Simulation summary

DFT (r2SCAN) run on RbGaPo2 (C2/c) finished: bulk modulus K = 15 GPa
r2SCAN+rVV10 run on PdPtAl₂ (P4/mmm) finished: ΔEf = -0.94 eV/atom